DFT results

MgSbO2Cl (space group P21/m) was studied in r²SCAN+rVV10 shifted to the HSE06 gap, where its long-wavelength index of refraction equals 2.02, its ε_inf equals 4.08, its 589 nm refractive index equals 2.07, its optical birefringence (λ → ∞) equals 0.113, its optical birefringence at 589 nm equals 0.127 and its Abbe number (ν_d) equals 26.
Within r²SCAN+rVV10 shifted to the HSE06 gap, IrMnO6 (space group C2) is found to have a long-wavelength index of refraction of 3.23, an ε_inf of 10.5, a 589 nm refractive index of 3.98, an optical birefringence (λ → ∞) of 0.765, an optical birefringence at 589 nm of 0.903 and an absorption threshold for vertical transitions at α = 1 μm⁻¹ of 1.61 eV.